Simulation summary

AgCu₂Sn₂ in P6̄m2, No. 187 by r2SCAN meta-GGA -> atomic volume 19.4 Å3/atom
NbV₂ in Fd3̄m, No. 227 by PBEsol+SOC -> electronic density of states near the Fermi level (within about 0.2 eV) 1.507 states/eV per atom